First-principles data

Within HSE, tetragonal Cd₄Sb₂S [I4/mmm] (in the Ca₄Sb₂S lattice) is found to have a density of states within about 0.2 eV of the Fermi energy of 0.393 states/eV per atom.
trigonal Hf₂VS₂Se₄ [P3̄m1] was studied in HSE06+D3(BJ), where its E_f equals -1.4 eV per atom.
monoclinic Sn₃Si₂GeN₈ [Cm] (under 10 GPa pressure) was studied in r²SCAN+D3(BJ), where its lowest zone-center optical phonon frequency (negative if imaginary) equals 110.1 cm⁻¹, its mean electronic dielectric constant ε∞ equals 6.030 and its long-wavelength index of refraction (isotropic average) equals 2.456.
Hf5Se9Te [P3m1] (-1% biaxial strain in the (0001) plane) was studied in r²SCAN+D3(BJ), where its calculated bandgap equals 0.0 eV.
tetragonal Ca₂Cd₄Zn₃Ga [P4̄m2] was studied in MACE-MPA-0 (machine-learned potential), where its VRH shear modulus G equals 7.32 GPa, its polycrystalline Young's modulus (Hill) equals 20.72 GPa, its single-crystal elastic constant C11 equals 43.49 GPa, its single-crystal elastic constant C12 equals 37.10 GPa, its single-crystal elastic constant C13 equals 37.34 GPa and its single-crystal elastic constant C33 equals 67.01 GPa.
Within optB86b-vdW, NiPdIn2 [Pmm2] (remark: doubtful: it includes the strain energy of another functional's geometry) is found to have an E_f of -0.3 eV per atom.
Within HSE, monoclinic HfAl₂F₈ [C2/m] ((010) plane strained biaxially by +1%) is found to have a calculated bandgap of 4.0 eV.
tetragonal SrCaPd₈Sn₄ [I422] was studied in LDA (VWN), where its density of states within about 0.4 eV of the Fermi energy equals 0.422 states/eV per atom.
Within HSEsol+SOC, trigonal Lu₃C₂ [P3̄m1] (in the Sc₃C₂ lattice) is found to have a calculated bandgap of 0.0 eV.
Within r²SCAN, tetragonal VMoCo₈ [P4/m] (remark: doubtful) is found to have an E_f of 0.0 eV per atom.
Within DFT-LDA, orthorhombic BaPbHf₂O₆ [Pmm2] (remark: doubtful) is found to have a hole conductivity effective mass (directional harmonic mean) of 1.569 m0.
Within r²SCAN, PdNiSi [P4/nmm] (on the lattice of PdNiGe) is found to have a nearest-neighbor distance averaged over all atoms of 2.374 Å and a ⟨d⟩ from the Si site to its 9 NNs of 2.499 Å.
Pd2AgSn [P4/mmm] was studied in r²SCAN (remark: doubtful: it relaxed to a cell whose proportions differ from the given one's by over 8%), where its E_f equals -0.3 eV per atom.
Within r²SCAN, TiZrO4 [C2/m] (-1.5% uniaxial strain along [001]) is found to have a hole conductivity effective mass (directional harmonic mean) of 2.981 m0, an optical transition energy (median) of 7.376 eV, an energy difference ΔE with respect to the unstrained lattice of 1.774 meV atom⁻¹ and a uniaxial stress σ (positive in tension) of -2.632 GPa.
Within PET-OMAD-S (machine-learned potential), monoclinic HfZrB [P2₁/m] (P21/m-type order, 54% pairs of dissimilar atoms) is found to have an energy relative to the P2/m ordering of 0.647 meV atom⁻¹.
Within r²SCAN, rhombohedral GeC [R3m] (in the SiC lattice) is found to have an average electron effective mass of 0.45 m0.
Within rev-vdW-DF2, trigonal VZrPt₂S₈ [P3m1] (under 1 GPa pressure) is found to have an atomic volume of 19 Å3/atom.
Within GGA-PBEsol, tetragonal Pt₄NiCu₃ [P4/mmm] (uniaxial [100] strain of +3%, laterally clamped) is found to have a nearest-neighbor distance averaged over all atoms of 2.613 Å, a smallest first-neighbour distance of nickel of 2.604 Å and a d_max from Ni to its first coordination shell of 2.761 Å.
Within HSE, tetragonal Na₂SiMoN₄ [I4̄] ((001) plane strained biaxially by +4.5%) is found to have an a-axis lattice constant of 5.401 Å, a cell parameter along the c axis of 7.717 Å, a volumetric mass density of 3.335 g/cm^3, a nearest-neighbor distance averaged over all atoms of 1.972 Å, a smallest first-neighbour distance of molybdenum of 1.841 Å and a d_max from Mo to its first coordination shell of 1.841 Å.
cubic VAu [Pm3̄m] was studied in PET-OMat-S (machine-learned potential), where its atomic volume equals 17 Å3/atom.
Within AM05, AgGaSeSO8 [C2/m] (C2/m order with 100% unlike pairs) (remark: doubtful: it includes the strain energy of another functional's geometry) is found to have an E_f of -0.8 eV per atom.
Within r²SCAN+rVV10, tetragonal FePd₂Ni₅ [I4/mmm] (under 6 GPa pressure) is found to have a magnetic moment of 0.9 Bohr magnetons per atom.
orthorhombic MgHg₃Se₂Te₂ [Cmmm] was studied in GGA-PBEsol, where its atomic volume equals 25 Å3/atom.
Within rVV10, monoclinic C₈H₁₂ [C2/c] (under 2 GPa pressure) is found to have a hole conductivity effective mass (directional harmonic mean) of 4.503 m0.